Computed values

With transition-state theory on rev-vdW-DF2//r2SCAN+rVV10, we obtain for the reaction O-MoCl4* + BEt3 → O-MoEtCl3* + BEt2Cl (ligand swap with a co-reactant; following O-H* + MoCl5 → O-MoCl4* + HCl; the grafted Mo is bonded to one O of the surface) on hydroxylated α-cristobalite SiO2(101) with 4.9 single silanols per nm² (1.63 nm² slab cell) (remark: not checked against measurements) a log10[k(100 °C)/s⁻¹], starting from the adsorbed state of 1.9, a log10[k(200 °C)/s⁻¹], starting from the adsorbed state of 3.8, a log10[k(300 °C)/s⁻¹], starting from the adsorbed state of 4.9 and a log10[k(400 °C)/s⁻¹], starting from the adsorbed state of 5.8.